Relaxed structures from a DFT study of interstitial C near the interface of SiO2 on 4H-SiC(1-100)

They can include metastable forms and reference structures, such as a clean host or a free molecule. Learned potentials proposed many of the starting structures, and made any amorphous part.

A periodic cell (C161H8O138Si224, charge +2), relaxed in HSE06:
531
Lattice="12.3112 10.0772 0 -12.3112 10.0772 0 -0.1149 0.7693 25.09" pbc="T T T"
C 4.606 7.19 0.147
Si -4.684 5.169 0.187
Si 4.527 5.276 0.168
C -4.542 7.071 0.204
C 7.766 7.068 0.192
C -7.698 7.191 0.159
C 1.494 7.181 0.244
H -9.269 10.028 0.183
H 3.038 10.027 0.18
Si -4.686 15.238 0.179
Si 4.531 15.357 0.174
C 1.502 17.258 0.236
Si 1.485 5.293 0.318
Si -1.557 15.215 0.349
Si 1.488 15.368 0.313
Si -1.557 5.145 0.358
C -1.565 7.035 0.374
C -1.563 17.11 0.363
Si 6.161 7.763 1.034
C -6.235 14.649 1.049
Si 3.034 2.786 1.123
C -3.156 4.541 1.137
Si -9.246 7.76 1.129
Si -6.14 7.769 1.055
Si 3.06 7.76 1.126
C 6.154 9.65 1.135
Si -6.212 12.763 1.138
Si 6.093 12.774 1.133
Si 3.029 12.864 1.121
C -3.156 14.613 1.127
C 6.078 14.655 1.057
Si -3.122 2.701 1.224
Si -0.004 2.654 1.157
C -0.006 4.536 1.183
C 3.04 4.678 1.19
Si 9.218 7.749 1.185
Si -3.093 7.754 1.203
Si -0.026 7.758 1.186
C -9.26 9.628 1.207
C -3.115 9.648 1.189
C -0.071 9.635 1.202
C 3.045 9.628 1.203
C -6.139 9.652 1.168
C 9.197 9.652 1.169
Si -0.011 12.72 1.159
Si -3.122 12.766 1.227
C -0.004 14.608 1.173
C 3.04 14.755 1.19
Si -0.018 17.83 1.167
C -0.054 19.711 1.176
C 1.534 2.087 2.036
Si -10.802 10.273 2.041
Si -7.71 10.279 2.025
Si 1.501 10.27 2.043
Si 4.592 10.282 2.017
Si 7.643 10.27 2.028
Si 10.751 10.266 2.039
C -7.756 12.178 2.008
C 1.534 12.163 2.035
C 4.555 12.179 2.007
C -1.561 2.079 2.072
Si -4.642 10.26 2.091
Si -1.584 10.257 2.097
C -4.674 12.155 2.066
C -1.563 12.151 2.071
C 7.634 12.162 2.065
C 6.142 7.108 2.837
Si -6.2 5.221 2.872
Si -3.127 5.216 2.914
Si -0.022 5.204 2.949
Si 6.105 5.205 2.86
Si 3.049 5.253 2.947
C -6.158 7.117 2.858
C -0.022 7.101 2.949
C 3.057 7.14 2.92
Si -3.128 15.271 2.905
Si -0.017 15.267 2.937
Si 3.049 15.33 2.947
C -3.101 17.177 2.944
C -0.012 17.171 2.93
C 3.058 17.217 2.922
C -3.099 7.107 2.955
Si -1.553 2.716 3.826
Si 1.524 2.713 3.813
C -4.663 4.596 3.804
C -1.582 4.592 3.82
C 1.516 4.6 3.845
C 4.588 4.6 3.806
Si -4.643 7.736 3.812
Si -1.56 7.733 3.838
Si 1.517 7.749 3.823
Si 7.65 7.706 3.772
Si -7.703 7.754 3.782
Si 4.604 7.751 3.777
C -10.812 9.637 3.829
C -7.713 9.641 3.808
C 1.505 9.636 3.824
C 4.601 9.642 3.808
C 7.628 9.609 3.786
C 10.777 9.608 3.803
Si -7.736 12.785 3.796
Si -4.658 12.765 3.82
Si -1.564 12.764 3.826
Si 1.516 12.782 3.814
Si 4.567 12.793 3.792
Si 7.641 12.797 3.818
C -4.669 14.653 3.784
C -1.577 14.653 3.801
C 1.516 14.674 3.843
C 4.589 14.681 3.808
Si -1.546 17.782 3.8
Si 1.519 17.824 3.821
C -4.639 9.623 3.85
C -1.571 9.62 3.857
Si 9.199 10.298 4.434
Si -0.02 0.204 4.721
C -0.026 2.093 4.716
Si -9.256 10.264 4.697
Si -6.184 10.261 4.707
Si -3.104 10.255 4.733
Si -0.028 10.259 4.721
Si 3.047 10.264 4.696
Si 6.117 10.282 4.699
C 9.202 12.139 4.714
C -9.264 12.159 4.702
C -6.198 12.154 4.69
C -3.108 12.155 4.715
C -0.025 12.156 4.709
C 3.048 12.159 4.701
C 6.115 12.167 4.694
C 7.617 7.055 5.55
Si -4.652 5.234 5.584
Si -1.57 5.234 5.595
Si 1.513 5.24 5.613
Si 4.585 5.225 5.58
C -7.713 7.13 5.572
C -4.641 7.12 5.591
C -1.563 7.119 5.612
C 1.515 7.129 5.608
C 4.6 7.128 5.571
Si -4.685 15.24 5.56
Si -1.543 15.243 5.573
Si 1.511 15.302 5.614
Si 4.585 15.316 5.579
C -1.52 17.141 5.575
C 1.51 17.203 5.609
C 9.194 9.24 6.009
Si -3.113 17.468 6.422
Si -3.098 2.715 6.498
Si -0.002 2.749 6.478
C -3.104 4.592 6.482
C -0.035 4.62 6.498
C 3.053 4.601 6.495
Si -9.248 7.743 6.483
Si -6.176 7.749 6.473
Si -3.102 7.748 6.49
Si -0.029 7.747 6.504
Si 3.057 7.744 6.483
Si 6.124 7.732 6.478
C -9.26 9.631 6.478
C -6.178 9.635 6.48
C -3.096 9.634 6.503
C -0.029 9.633 6.497
C 3.047 9.632 6.477
C 6.146 9.638 6.485
Si -9.26 12.788 6.47
Si -6.191 12.766 6.459
Si -3.101 12.772 6.488
Si -0.03 12.771 6.483
Si 3.037 12.787 6.469
Si 6.097 12.82 6.45
C -6.203 14.653 6.467
C -3.107 14.682 6.472
C -0.032 14.66 6.5
C 3.054 14.678 6.495
C 6.117 14.689 6.464
Si -0.021 17.811 6.512
C -0.038 19.717 6.51
C 9.239 9.988 7.017
C -7.724 12.152 7.329
C 4.587 12.161 7.328
C 1.503 2.087 7.361
C -1.523 2.16 7.423
Si -10.773 10.27 7.383
Si -7.717 10.26 7.357
Si -4.637 10.264 7.371
Si -1.56 10.266 7.396
Si 1.504 10.263 7.378
Si 4.564 10.268 7.36
C -4.647 12.159 7.35
C -1.56 12.168 7.393
C 1.5 12.156 7.358
C 7.637 12.22 7.374
Si 7.462 10.395 7.548
Si 10.978 10.408 7.591
C -6.168 7.125 8.243
C 6.143 7.117 8.24
Si -6.193 15.295 8.233
Si 6.118 15.317 8.237
Si -3.101 5.241 8.268
Si -0.045 5.242 8.288
Si 3.054 5.228 8.283
C -3.099 7.127 8.266
C -0.036 7.128 8.289
C 3.062 7.123 8.269
Si -3.102 15.279 8.278
Si -0.047 15.297 8.282
Si 3.053 15.305 8.283
C -3.101 17.2 8.253
C -0.037 17.198 8.287
C 3.061 17.2 8.269
Si 1.495 2.709 9.136
C -4.656 4.619 9.104
Si -7.688 7.738 9.145
Si 4.617 7.733 9.147
C -7.714 9.62 9.121
C -4.628 9.639 9.141
C 4.595 9.622 9.125
Si -7.717 12.784 9.081
Si -4.648 12.781 9.121
Si 1.486 12.777 9.128
Si 4.587 12.793 9.086
C -4.658 14.673 9.094
C 1.489 14.669 9.148
Si -1.548 2.76 9.23
C -1.582 4.631 9.224
C 1.49 4.596 9.15
C 4.608 4.598 9.165
Si 1.513 7.749 9.157
Si 7.662 7.741 9.154
Si -4.636 7.756 9.152
Si -1.58 7.756 9.187
C -10.806 9.637 9.163
C -1.554 9.644 9.174
C 1.501 9.634 9.155
C 7.661 9.636 9.209
Si -1.558 12.787 9.185
Si 7.658 12.828 9.162
C -1.581 14.683 9.21
C 4.608 14.678 9.166
Si -1.567 17.821 9.188
Si 1.52 17.823 9.16
C 10.787 9.644 9.253
C -9.257 12.129 9.913
C 3.052 12.129 9.911
Si -9.24 10.234 10.018
Si 3.052 10.233 10.015
Si -6.179 10.269 9.992
Si -3.093 10.279 10.046
Si 6.092 10.275 10.049
C -6.201 12.152 9.953
C -3.115 12.162 10.015
C 6.106 12.155 9.967
C 9.199 12.176 10.027
C -0.007 2.108 10.124
Si -0.024 10.274 10.087
Si 9.221 10.299 10.092
C -0.014 12.178 10.104
Si 0.018 20.359 10.151
Si -4.665 15.312 10.845
Si 1.482 5.243 10.922
Si -4.664 5.254 10.855
C -7.645 7.12 10.927
C -4.63 7.146 10.934
C 1.518 7.133 10.931
C 4.668 7.119 10.926
C 7.683 7.14 10.93
Si 1.48 15.316 10.919
C 1.517 17.209 10.932
Si 4.648 5.223 10.98
Si -1.594 5.277 11.036
C -1.602 7.164 10.994
Si -1.595 15.335 11.022
Si 4.646 15.305 10.982
C -1.604 17.235 10.986
Si -9.272 12.783 11.614
Si 3.032 12.783 11.611
C 3.034 4.594 11.738
Si -6.242 12.758 11.708
Si 6.061 12.765 11.726
C 3.032 14.671 11.737
C -3.194 4.577 11.79
Si 3.109 7.702 11.773
Si -6.135 7.815 11.83
Si -0.03 7.772 11.811
Si 6.173 7.805 11.838
C -9.233 9.575 11.795
C 3.073 9.575 11.792
C -6.171 9.687 11.754
C -3.089 9.707 11.832
C 6.128 9.681 11.791
Si -3.101 12.766 11.789
Si 9.21 12.777 11.813
C -6.104 14.632 11.847
C -3.193 14.646 11.778
Si -0.028 17.841 11.816
Si 3.113 17.78 11.774
Si -0.006 2.767 11.946
C -0.045 4.66 11.932
Si -3.139 7.834 11.874
C -0.019 9.634 11.881
C 9.222 9.707 11.857
Si -0.015 12.833 11.922
C 6.205 14.635 11.853
C -0.048 14.73 11.922
Si -3.138 17.903 11.877
C -0.006 19.706 11.919
C 1.612 12.135 12.65
C -7.793 12.176 12.585
C -4.707 12.206 12.627
C 4.509 12.176 12.591
C 7.601 12.207 12.641
C -1.573 2.096 12.724
C 1.621 2.059 12.662
Si -10.724 10.229 12.715
Si 1.566 10.228 12.692
Si -7.712 10.287 12.65
Si -4.661 10.34 12.666
Si 4.576 10.287 12.67
Si 7.644 10.341 12.692
C -1.576 12.171 12.708
Si -1.55 10.299 12.793
Si 10.767 10.302 12.819
O -3.624 4.954 13.14
O -3.619 15.027 13.127
O 3.29 6.929 13.219
O 3.279 17.007 13.222
O -0.075 7.11 13.307
O -0.094 17.174 13.306
Si 2.992 5.341 13.446
Si 2.982 15.419 13.445
O -5.926 7.512 13.453
O 6.394 7.5 13.457
O -3.344 7.576 13.499
Si -5.157 14.528 13.517
Si 7.147 14.537 13.522
O -3.339 17.647 13.5
Si 0.083 5.519 13.624
Si 0.071 15.581 13.618
H -1.64 2.488 13.748
H -1.644 12.563 13.732
O 2.131 2.54 13.935
O 2.115 12.614 13.928
O -4.996 12.917 13.863
O 7.307 12.924 13.872
H -7.67 9.834 14.053
H 4.609 9.836 14.074
Si -8.54 12.864 14.125
Si 3.753 12.866 14.127
O 1.567 5.259 14.185
O -10.555 9.726 14.238
O -4.704 9.734 14.177
O 1.734 9.72 14.216
O 7.608 9.723 14.196
O 1.557 15.334 14.18
O 4.007 4.411 14.311
Si -4.657 8.108 14.332
Si 7.66 8.096 14.341
O 3.993 14.489 14.314
O -1.489 9.836 14.361
O 10.821 9.836 14.381
O -5.696 5.129 14.849
O -0.919 5.097 14.811
O -5.676 15.201 14.849
O -0.929 15.158 14.805
O -8.105 12.166 15.485
O 4.193 12.17 15.485
O 2.796 7.747 15.739
Si 1.765 9.005 15.666
Si 1.777 19.081 15.684
O 2.806 17.822 15.751
O -4.659 7.831 15.92
O 7.665 7.819 15.927
Si -1.125 9.417 15.892
Si -1.117 19.492 15.91
O 0.238 8.534 15.95
O 0.247 18.61 15.958
O -1.275 3.097 16.447
Si -0.961 4.683 16.378
Si -0.972 14.755 16.375
Si -6.2 15.244 16.377
Si 6.111 15.24 16.384
O -7.226 6.414 16.475
O 5.078 6.415 16.452
O -1.291 13.172 16.456
O -2.356 8.676 16.594
O -2.348 18.751 16.611
O 2.291 10.101 16.746
Si -8.314 7.531 16.845
Si 3.989 7.53 16.83
O -10.015 10.096 16.769
O -0.801 10.698 16.797
O 11.519 10.698 16.809
Si -8.099 12.916 16.922
Si 4.204 12.917 16.924
O -6.816 13.867 16.953
O 5.491 13.864 16.958
O 2.966 3.849 17.103
O 0.468 4.926 17.134
O -2.165 5.445 17.112
O -7.674 9.027 17.099
O 4.628 9.026 17.087
O 2.96 13.931 17.103
O 0.457 15.002 17.13
O -2.177 15.527 17.1
O -4.862 5.256 17.228
Si -3.804 8.354 17.236
Si 8.513 8.351 17.246
O -4.876 15.351 17.241
Si -0.607 2.04 17.474
Si -0.613 12.112 17.472
O 0.941 2.424 17.718
Si 3.598 10.149 17.717
Si -8.702 10.15 17.732
O 0.936 12.5 17.707
Si 1.543 3.922 17.841
Si 1.534 13.999 17.838
O -8.11 11.646 17.929
O 4.191 11.644 17.925
Si -3.507 5.529 18.009
O -4.53 9.637 17.962
O 7.78 9.635 17.963
Si -3.511 15.607 18.01
O 3.256 7.109 18.215
O 3.26 17.192 18.228
O -3.641 7.137 18.328
O -3.635 17.215 18.34
O -1.276 2.155 18.93
O -1.271 12.22 18.933
O -3.439 14.44 19.148
O -3.443 4.369 19.156
O -9.098 9.604 19.204
O 3.196 9.598 19.186
O 1.812 4.329 19.378
O 1.802 14.405 19.374
Si -4.3 10.205 19.498
Si 8.009 10.207 19.498
Si -8.972 8.024 19.567
Si 3.333 8.021 19.553
O -2.731 9.791 19.636
O 9.579 9.794 19.632
O -4.431 11.863 19.781
O 7.879 11.865 19.783
O -7.501 7.765 20.17
O 4.809 7.772 20.15
Si -3.763 13.325 20.311
Si 8.547 13.328 20.315
O -0.616 8.172 20.358
O -0.619 18.248 20.359
Si -1.038 2.173 20.53
O 2.081 7.625 20.465
O -5.307 9.316 20.466
O 7.003 9.318 20.466
Si -1.036 12.246 20.534
O 2.079 17.708 20.469
Si -1.644 19.462 20.747
Si -1.643 9.382 20.752
Si 1.202 4.343 20.871
Si 1.202 14.419 20.871
O 0.187 3.095 21.02
O 11.524 10.732 21.047
O 0.188 13.171 21.023
O -2.417 2.796 21.094
O 0.399 5.746 21.056
Si 0.613 7.352 21.066
Si -6.201 8.07 21.07
Si 6.104 8.07 21.06
O -0.788 10.73 21.055
O -2.415 12.875 21.092
O 0.399 15.824 21.057
Si 0.612 17.43 21.067
O 6.93 6.683 21.244
O -5.375 6.682 21.252
O -4.537 14.259 21.432
O 7.776 14.258 21.442
O 2.427 4.142 21.95
O 2.432 14.223 21.945
O -2.629 8.972 21.958
O 9.679 8.979 21.954
Si -4.515 5.646 22.165
Si -4.52 15.722 22.155
O -3.076 6.421 22.37
O -3.081 16.501 22.36
O 5.489 8.348 22.525
O -6.807 8.353 22.538
O 0.625 7.892 22.579
O 0.626 17.972 22.579
Si -2.934 7.888 23.077
O -9.366 8.967 23.123
O 2.931 8.972 23.125
Si -2.939 17.965 23.066
Si 2.737 4.504 23.491
Si 2.744 14.583 23.488
Si 1.403 8.79 23.646
Si -7.83 8.932 23.615
Si 4.47 8.933 23.602
Si 1.416 18.868 23.638
O -5.001 5.467 23.72
O -11.532 10.305 23.679
O 0.766 10.299 23.698
O 4.959 10.499 23.725
O -5.004 15.544 23.71
O 4.087 5.414 23.758
O -7.347 10.495 23.755
O 4.092 15.494 23.762
O 1.456 5.414 23.918
O -4.302 8.24 23.927
O 8.005 8.244 23.918
O -1.817 10.942 23.909
O -4.664 10.973 23.875
O 7.645 10.986 23.859
O 10.502 10.954 23.896
O 1.462 15.494 23.912
H -1.62 5.489 24.041
H -1.62 15.568 24.03
O -1.661 8.112 24.062
O -1.668 18.19 24.053
Si -0.313 1.042 24.549
Si 6.162 11.201 24.533
O 2.857 3.263 24.574
Si -0.328 11.11 24.572
Si -6.138 11.193 24.562
Si -3.241 11.279 24.61
Si 9.073 11.289 24.587
O 2.861 13.342 24.572
O -0.087 2.656 24.774
O -0.089 12.726 24.776
O -6.352 12.799 24.755
O 5.957 12.805 24.75
O -3.229 12.899 24.821
O 9.084 12.904 24.82
